Simulation summary

1. O-deficient, Ba-doped monoclinic HfO2 (P21/c), 6.25% of cation sites holding Ba and 3.12% of O sites empty for charge neutrality, polar-phase (111) in-plane lattice, ε∥ = -2%, this phase in its lowest-energy epitaxial orientation, single quasirandom Hf30Ba2O62 supercell: r²SCAN+rVV10 (remark: not checked against measurements; the monoclinic phase is strongly distorted) energy relative to the polar o-phase (Pca2_1) film 10.6 meV per formula unit
2. the reaction CH3CH(CH3)OH* → CH3CH(CH3)O* + H* on Ru(0001) precovered with 1.9 chd per nm², 1.59 nm² cell, chd: 1,3-cyclohexadiene: RPBE//rev-vdW-DF2 (remark: the reactant is unbound in this method, so this means little) reaction barrier measured from the adsorbed reactant 0.68 eV
3. the gas-phase dissociation GeCl3(hfac)⁺ → GeCl3⁺ + hfac, hfac: hexafluoroacetylacetonato: ωB97M-V//ωB97X-D3(BJ) (remark: not checked against measurements) reaction energy for dissociation at 0 K 1.61 eV
4. Zn_3/β-Si3N4(0001) (bare surface), lowest in energy among the flat-lying isomers: r²SCAN+rVV10 (remark: the surface is metastable, as it has a lower form) min. d(Zn–Zn), intracluster 2.60 Å, shortest adsorbate–N(surface) distance 1.92 Å, overall charge state of the cluster from Bader charge analysis 1.24 e, net Hirshfeld spin moment of the cluster 0.0 Bohr magnetons, adhesion energy from a single-point free-cluster reference at the supported geometry (positive if bound) 6.54 eV
5. bare rutile SnO2(110), ordered monolayer of the thiol C6H6S (R-SH → RS* + H*, R = phenyl, H* on a surface anion), 2.33 molecules per nm², 1 per cell: rev-vdW-DF2 (remark: sensitive to the slab's thickness) mean number of adsorbate–substrate bonds 1 per molecule, d(S_mol–Sn_surf) 2.52 Å
6. zinc-blende SiGe (F-43m), P on Ge's site next to interstitial F, an ordered alloy, charge 0, C3v symmetry, local vibrational mode: the highest of 5, mainly a stretch of Si-F: RPBE at r²SCAN's lattice harmonic frequency calculated in the 64-atom host supercell with one k-point 428 1/cm
7. monoclinic hafnium oxide, niobium–hydrogen complex (Nb_{Hf}–H_{i}), charge +1, spin 1/2, about C1 symmetry, nucleus: Nb with 7 O at 2.05 to 2.20 Å and 1 H at 2.33 Å, part of the defect and with the most spin: HSE06 (remark: transition-metal guests' couplings missed their lab check; much of the isotropic part may be the PAW potential's error; the PAW potential put a test molecule's isotropic part far off; the orbital term is left out, and may be large) ⁹³Nb isotropic hyperfine coupling constant -265 MHz
8. [Co(C7H6N2)(OH)(H2O)3]+ (solvent: water), trigonal bipyramidal, quartet, ligand bound by 1 ring N, protonated at ring N; ligand, in any protonation state: benzimidazole: ωB97M-V/SMD//B3LYP-D4 with no outer waters IAO-derived charge on the cobalt atom 1.38 e, intrinsic atomic orbital charge on the benzimidazole ligand 0.14 e, IAO group charge averaged over the water ligands 0.08 e, net IAO charge on coordinated hydroxide -0.76 e, net atomic charge of the most positive H from IAO population analysis 0.439 e, integrated spin density on Co 2.75
9. tetragonal ruthenium dioxide (P42/mnm, tetragonal), Cl_{i} migration, stable configuration: substitutional Cl plus the O it ejects, evaluated at the highest-energy saddle for three-dimensional diffusion, 6 O and 3 Ru around Cl, host O shifted out of lattice positions: r2SCAN (remark: run without spin, though r2SCAN would give the crystal moments) q_Bader(Cl) -0.07 e, V_Bader(Cl) 12.6 Å^3
10. one F atom on free-standing graphene with a divacancy whose 4 rim atoms each carry one H, translocation transition state: r²SCAN+rVV10 (remark: the highest hop lies on one face, not in the crossing) membrane deformation energy 1.37 eV, net magnetic moment 1 Bohr magnetons
11. gaseous NbO(OH)(OiPr)2⁺, doublet, cation of: hydroxodiisopropoxooxoniobium: ωB97X-D3(BJ) spin population (Hirshfeld) of the terminal oxygen attached to the central niobium 0.03, OH ligand Hirshfeld spin population 0.00, lowest Hirshfeld spin population on one isopropoxo ligand 0.02, highest Hirshfeld spin population on one isopropoxo ligand 0.96
12. non-crystalline In-Ga oxide of metal composition In:Ga = 1:1, O atom (bonded to 1 In and 2 Ga; 2.60 Å from the defect) at an O vacancy with one H 2.1 Å away (charge -1; as H on metal; the missing O was bonded to 2 In and 1 Ga; the metals nearest to the vacant site are Ga at 1.6 Å, In at 2.0 Å, In at 2.2 Å, In at 3.7 Å and Ga at 3.7 Å): r2SCAN (remark: such values missed their lab check; a learned potential made the glass; it may ionize in a larger cell; metals trap two of the electrons, and in HSE06 such forms are almost never as stable as charge +1) C_Q(¹⁷O) 5.68 MHz, quadrupole asymmetry parameter η 0.48
13. hexagonal hafnium diboride (P6/mmm, hexagonal), lithium incorporated on the hafnium sublattice (Li_{Hf}): PBEsol on r²SCAN geometries (remark: not checked against measurements; may not be converged with the cell's size) defect formation energy of dissolved Li, chemical potentials fixed by bulk Li and bulk Hf 2.89 eV
14. amorphous 2:1:3 indium-gallium-zinc oxide, In atom (with a share of the trapped electrons; neighbours O at 2.10, 2.30, 2.30, 2.39 and 2.43 Å; nearest metal In at 2.73 Å; 1.76 Å from the defect) at an O vacancy with one H 2.2 Å away (charge -1; as H on metal; the missing O was bonded to 1 Ga and 2 Zn; the metals nearest to the vacant site are In at 1.6 Å, In at 1.8 Å, Ga at 2.5 Å, Zn at 2.6 Å and Zn at 3.2 Å): r2SCAN (remark: a learned potential made the glass; the structure isn't a minimum in HSE06; metals trap two of the electrons, and in HSE06 such forms are almost never as stable as charge +1; includes a lasting rearrangement of the glass) change in s-orbital occupation in the atomic sphere relative to the same atom in the defect-free structure 0.10
15. ZrO2 glass, reaction Zr-O + CH3OH → Zr-OCH3 + H-O of one molecule with one Zr-O bond, single representative site, r(Zr–O) = 2.38 Å, 6 O on the attacked Zr, 4 Zr on the leaving O, angles to the bond 86°/92°/92°: r²SCAN+rVV10 (remark: a learned potential made the glass; other bonds change too; the molecule splits at another bond first) zero-point contribution to the energy of reaction (referenced to the isolated molecule and pristine glass) 0.16 eV
16. hexagonal gallium nitride (P63mc, hexagonal), Na substituting for Ga at an a-type threading edge dislocation (TED), Burgers vector 1/3⟨11-20⟩, line along [0001], glide plane (1-100), core structure: 5/7 ring, one defect per 10.4 Å of line: HSE06 on r²SCAN geometries (remark: not checked against measurements) charge transition level ε(-1/-2) in the bulk, relative to the VBM 1.07 eV
17. diamond(111) fully terminated by H, one H per top-layer C atom, ordered monolayer of the alkyne C6H10 (C-H* + R-C≡CH → C-CH=CHR*, R = butyl), 1-molecule cell, 4.56 molecules/nm²: rev-vdW-DF2 (remark: this kind of calculation missed its lab check; such tilts were far too large) θ_tilt of the chains (vs surface normal) 40 deg
18. Si interstitial near the SiO2/Si3N4 interface, 1.8 Å into the amorphous SiO2 from interface 1, bonded to 1 N + 2 O + 1 Si at charge +2, bonded to 2 O + 2 Si at charge 0: TASK (remark: one site in one model; includes a wider rearrangement of the stack; the defect moves or rebonds away from this site; not converged with the cell's size; the same calculation in HSE06 missed its lab check) disproportionation energy U_eff for 2 D^q → D^(q+1) + D^(q−1), q = +1 -1.26 eV
19. an extra La atom in amorphous La2Si2O7, charge +3, Fermi level at mid-gap, mean over cells' lowest sites: r2SCAN (remark: not checked against measurements; a learned potential made the glass) solution energy relative to bulk La -4.83 eV, solution energy relative to a free lanthanum atom -8.76 eV
20. GaAlAs2 (P-4m2) with Mg on 6.25% of the Ga sites (6.8×10²⁰ cm⁻³), ordered alloy, periodic array of neutral dopants, at the undoped r2SCAN lattice, no spin-orbit coupling: TASK on r²SCAN geometries (remark: not checked against measurements) height of the valence-band maximum (VBM) above the Fermi energy 0.180 eV, E_CBM − EF 2.189 eV
21. Ge-Ge oxidation step for SiGe in aqueous H2O2 (cluster model: Ge(GeH3)(SiH3)(OH)-GeH3), extra explicit H2O: 3, etchant: 1 mol/L, mechanism: one-step oxidation: r²SCAN-D4/SMD//B3LYP-D4 (remark: this method missed its lab check; the change with temperature is unreliable; another saddle is lower in this method; a lower path may exist; ωB97M-V's barriers for Ge and SiGe are far above those from measured etch rates) decadic logarithm of the Eyring–Polanyi rate per bond in s⁻¹ at 80 °C with etchant at 1 mol dm⁻³ -4.7
22. cubic iridium (Fm-3m, cubic), freestanding NW (wire axis ∥ [111], D = 1.52 nm), 85-atom repeat unit, axial transport at 300 K, atomic-sphere projection: r2SCAN proportion of the total ballistic conductance G_bal on atoms with reduced coordination 66.0 %
23. InGaZnO4 in the amorphous phase, Ga atom (bonded to 4 O; 3.78 Å from the defect) at an O vacancy holding one H (charge -1; as H on metal; the missing O was bonded to 1 In, 1 Ga and 1 Zn; nearest metals Ga at 1.7 Å, Zn at 1.7 Å, In at 2.4 Å, Ga at 2.6 Å and In at 2.9 Å): HSE06 on r²SCAN geometries (remark: such values missed their lab check; a learned potential made the glass; it may ionize in a larger cell; metals trap two of the electrons, and in HSE06 such forms are almost never as stable as charge +1) ⁷¹Ga C_Q 31.8 MHz
24. an O vacancy near the interface of orthorhombic Hf0.5Zr0.5O2(100) on amorphous Al2O3, 2.1 Å into the orthorhombic Hf0.5Zr0.5O2 from interface 2, at a site bonded to 1 Hf + 2 Zr: r2SCAN (remark: one site in one model; a metastable level in HSE06; the same calculation in HSE06 missed its lab check) trap level Et(0/-1) referenced to EV of orthorhombic Hf0.5Zr0.5O2 4.28 eV, trap level Et(-1/-2) referenced to EV of orthorhombic Hf0.5Zr0.5O2 4.26 eV
25. oxygen vacancy near the a-La2O3/a-HfO2 interface, a-HfO2 side, 1.3 Å from interface 1, local coordination 3 Hf + 1 La: HSE06 (remark: one site in one model) total spin moment in charge state 0 0.00 Bohr magnetons, shortest Hf-La distance across the vacancy in charge state 0 3.40 Å
26. Hf(MeCp)2N adsorbed on Hf/N-terminated HfN(100): optB88-vdW//rev-vdW-DF2 (remark: the same calculation in rev-vdW-DF2 missed its lab check; an adsorbate's ring lies on the surface, and has nearly left its metal) reaction energy to form it from solid hafnium and gaseous CH4, NH3 and H2 8.29 eV
27. gaseous SeCl(NiPr2), name: chloro(diisopropylamido)selenium: ωB97M-V//ωB97X-D3(BJ) (remark: the ion is at best metastable) E(cation//cation) − E(cation//neutral) -0.65 eV
28. hydroxylated (101) face of α-cristobalite SiO2 with 4.9 OH nm⁻² present as single silanols, band of the C-H stretch of CH3 bonded to N (mixed with the symmetric C-H stretch of CH3 bonded to N; the lower in wavenumber of 2 such; one mode per cell) at the reacting site after the step Zr-O-H* + Hf(NMe2)4 → Zr-O-Hf(NMe2)3* + HNMe2 (earlier: ZrCl4 binds at O-H and loses Cl as HCl, then H2O replaces the grafted group's Cl with OH, releasing HCl (three times)), cell area 1.6 nm²: rev-vdW-DF2 (remark: not checked against measurements; the product may have lower forms) infrared intensity per cell for polarization perpendicular to the surface 1.6 km/mol
29. B1-TaN(111)/fcc-Cu(111) interface with N-terminated TaN, written bottom/top, 9:13 surface unit cells matched, mismatch strain up to 1.2%, each crystal twisted by 14° from the previous one (close-packed rows): r2SCAN (remark: an idealized interface; a layer is distorted or partly rebuilt) interlayer spacing (between the lower TaN and the upper Cu) 2.84 Å, N–Cu distance of closest approach between TaN and the Cu on top of it 3.02 Å, Ta–Cu distance of closest approach between TaN and the Cu on top of it 2.53 Å
30. Ti-substituted In2O3 (Ia-3, 1.56% of In atoms replaced, dopant density 4.8×10²⁰ cm⁻³), periodically repeated neutral dopants, site with 6 O neighbors and point symmetry 2, r2SCAN lattice constants of the pristine host, no SOC: LAK on r²SCAN geometries (remark: not checked against measurements; another form is close in energy, and other methods may prefer it) carrier group velocity at the Fermi surface divided by that of the pristine host band, corrected for the array's zone folding 0.97, unfolded spectral weight at the Fermi wave vector kF 97 %, Ti-derived fraction of the band at the Fermi level EF 0.9 %, projected weight of the undoped band on the atom to be replaced, at the Fermi surface 0.9 %
31. H/W(110) at a coverage of 14.2 atoms/nm², recoil ejection of WH from the surface, recoil of 11.74 eV along the outward normal given to the entire WH group with the ligands it shares with neighbours, 10 W–W, 2 W–H and 2 H–W surface bonds, W 1.10 Å beneath the top atom, cell area 0.85 nm², 0 K, one trajectory: r²SCAN molecular dynamics PE gain (t = 164.26 fs) 9.99 eV, PE gain (t = 211.7 fs) 10.15 eV, PE gain (t = 263.62 fs) 10.06 eV
32. the reaction MoCl5* → MoCl4* + Cl* on Mo(110) precovered with 5.3 CO per nm², 1.12 nm² cell: optB88-vdW//rev-vdW-DF2 (remark: the same calculation in rev-vdW-DF2 missed its lab check on clean surfaces' barriers; the clean surface's value is doubtful) TS energy shift, covered minus clean surface, gas-referenced 0.66 eV